Computed values

r²SCAN+rVV10 predicts that a surface Si atom (bonded to 3 Co and 2 Si, and to Cl and W of the adsorbate; 0.1 Å below the adsorbate-free surface's top heavy atom) beside intact adsorbed WOCl4 on adsorbate-free (111) surface of CoSi₂ with Si/Co/Si as its top three atomic layers (coverage 0.91 per nm²) (remark: partly dissociated, with a bond stretched by over 18%; at best metastable, as a reacted form is lower) has a shortest bond length Si-Co of 2.20 Å, a longest bond length Si-Co of 2.35 Å, a shortest bond length Si-Si of 2.50 Å, a longest bond length Si-Si of 2.58 Å, a bond length Si-Cl (to the adsorbate) of 2.41 Å and a bond length Si-W (to the adsorbate) of 2.52 Å.